crystal	space group	system	observed	theory	remark	result
Rh$_{4}$SiP	#166	-	-	r2SCAN+D3(BJ)-ATM	-	density of states within about 0.4 eV of the Fermi level 0.497 states/eV per atom
La$_{2}$Ni$_{4}$P$_{3}$	#119	neutral lanthanum self-interstitial, supercell size: 36 atoms	-	DFT-r2SCAN	-	density of states within about 0.4 eV of the Fermi level 0.358 states/eV per atom
SrRuIr$_{2}$Ga$_{4}$	#166	-	-	DFT-HSE06	-	density of states within about 0.4 eV of the Fermi level 0.289 states/eV per atom
Zr$_{5}$C$_{3}$N$_{2}$	#166	neutral hydrogen interstitial, supercell size: 40 atoms	-	HISS	-	density of states within about 0.4 eV of the Fermi level 0.182 states/eV per atom
HfVS2TeSe	-	sheet	-	DFT-PBEsol	-	density of states within about 0.4 eV of the Fermi level 0.560 states/eV per atom; spin polarisation near the Fermi level 55.03 %; largest spin moment on one atom 1.068 μB; energy of mixing from HfVS2Te2 and HfVS2Se2 as such sheets 0.944 meV/atom
Pt$_{3}$PdNi$_{4}$	#99	nickel-site copper (site 2 of 4), 25% Cu substitution	-	OFR2	-	density of states within about 0.4 eV of the Fermi level 1.139 states/eV per atom; spin polarisation near the Fermi level -37.82 %; net spin moment of the cell 3.432 μB; largest spin moment on one atom 0.898 μB
InGa$_{2}$	#227	-	-	vdW-DF3-opt2	doubtful	density of states within about 0.4 eV of the Fermi level 0.469 states/eV per atom
ordered Ag$_{3}$In$_{0.5}$Al$_{0.5}$	#123	neutral vacant silver site (next to 8 Ag and 4 Al), supercell size: 32 atoms	-	DFT-HSE06	-	density of states within about 0.4 eV of the Fermi level 0.281 states/eV per atom
Cu$_{7}$Ge	#71	-	-	r2SCAN+rVV10	-	density of states within about 0.4 eV of the Fermi level 0.274 states/eV per atom
BaGa$_{2}$Si$_{2}$	#63	neutral vacant gallium site, supercell size: 30 atoms	-	DFT-r2SCAN	-	density of states within about 0.4 eV of the Fermi level 0.236 states/eV per atom
SnSi$_{6}$C	#156	neutral vacant silicon site (site 2 of 6), supercell size: 32 atoms	-	DFT-PBEsol	-	density of states within about 0.4 eV of the Fermi level 0.216 states/eV per atom
IrPt$_{2}$PdSi$_{4}$	#6	silicon-site germanium (site 4 of 4), 6.25% Ge substitution	-	DFT (LDA)	-	density of states within about 0.4 eV of the Fermi level 0.242 states/eV per atom
Cr$_{6}$AlP	#200	phosphorus-site selenium, 1 out of 4	-	DFT-PBEsol	-	density of states within about 0.4 eV of the Fermi level 0.712 states/eV per atom
VWMoPd	#107	-	-	DFT-PBEsol	doubtful: the average over energy may be far from the value at the Fermi level itself, and can even change the other way	density of states within about 0.4 eV of the Fermi level 0.704 states/eV per atom
La$_{3}$RhIn$_{3}$Si$_{2}$	#157	neutral indium antisite on the lanthanum site, supercell size: 27 atoms	-	AM05	doubtful: the average over energy may be far from the value at the Fermi level itself, and can even change the other way	density of states within about 0.4 eV of the Fermi level 0.466 states/eV per atom
LaCuNiGe$_{2}$	#67	germanium-site silicon (5-fold site), 1 out of 12	-	DFT-HSE06	-	density of states within about 0.4 eV of the Fermi level 0.320 states/eV per atom
HfZrSe$_{2}$Te$_{2}$	#164	neutral vacant zirconium site, supercell size: 48 atoms	-	rVV10	doubtful: the cell, or its vacuum, may be too small for this result	density of states within about 0.4 eV of the Fermi level 0.267 states/eV per atom
PtAg3	Pm-3m	Fe substituting for Ag, 4.17% Fe	-	DFT-r2SCAN	-	density of states within about 0.4 eV of the Fermi level 0.300 states/eV per atom; spin polarisation near the Fermi level -14.50 %; net spin moment of the cell 3.906 μB; largest spin moment on one atom 3.480 μB
Pt6Pd4Si5	C2	Co substituting for Pt (site 5 of 6), 1 in 12	-	DFT-PBEsol	-	density of states within about 0.4 eV of the Fermi level 0.353 states/eV per atom
Y$_{2}$Co$_{3}$Ge	#194	-	-	r2SCAN+rVV10	-	density of states within about 0.4 eV of the Fermi level 1.115 states/eV per atom
Mg$_{9}$In$_{2}$Al	#123	-	-	DFT-PBEsol	-	density of states within about 0.4 eV of the Fermi level 0.405 states/eV per atom
MnRh	#221	-	MnRh (tetragonal CuAu (L1_0) type, P4/mmm): ordered moment = 2.3 μB (for Mn, 77 K, neutron diffraction)	DFT (LDA)	-	density of states within about 0.4 eV of the Fermi level 0.873 states/eV per atom; spin polarisation near the Fermi level 54.45 %; largest spin moment on one atom 3.240 μB
HfMo$_{3}$Se$_{2}$Te$_{6}$	#156	tellurium-site bismuth (site 5 of 6), 1 out of 24	-	DFT-HSE06	-	density of states within about 0.4 eV of the Fermi level 0.207 states/eV per atom
LaMnAl$_{3}$	#166	manganese-site magnesium, 1 out of 7	-	DFT-r2SCAN	doubtful: the average over energy may be far from the value at the Fermi level itself, and can even change the other way	density of states within about 0.4 eV of the Fermi level 0.305 states/eV per atom